Computed values

| crystal | symmetry | functional | remark | mean first-shell distance at the Hf site [Å] |
|---|---|---|---|---|
| Hf4BNS2 | P-3m1, trigonal | PBEsol | doubtful: the result may have an error that comes from the set-up or the analysis | 2.407 |
| Pb3ZrHf2O9 | P4mm | PBEsol | doubtful: the result may have an error that comes from the set-up or the analysis | 2.041 |
| Hf5Pt3Si8 | Pm | r²SCAN | - | 2.959 |
| HfSi3C2Ge2 | Pm, monoclinic | PBE | - | 2.315 |